DFT results

[r²SCAN] Cu4Si4Tb3 [Immm]: formation energy from the elements = -0.68 eV per atom